crystal  symmetry  system  method  F adsorption energy (r2SCAN) [eV]
ZrTi₃N  No. 8  (20-1) surface plane  r²SCAN  -2.987